Simulation summary

rhombohedral Sc4Zn3Al (space group R-3m), Zn(Sc) (q = 0) (8-fold site), simulation box of 32 atoms; r²SCAN; average outward movement of the atoms coordinating the defect site: -0.089 Å; greatest distance moved by any host atom: 0.141 Å
TeAsI (space group C2/m); HISS; calculated widest band gap in the vicinity of the Fermi level: 1.230 eV; calculated energy separation between the highest filled and lowest empty states: 1.230 eV